First-principles data

Compound  Symmetry  Method  Remark  Formation energy [eV/atom]
La2NiCuSb4  P-4m2  SCAN  doubtful: it includes the strain energy of another functional's geometry  -0.82
LiHNb2O6  R3  r2SCAN  -  -2.37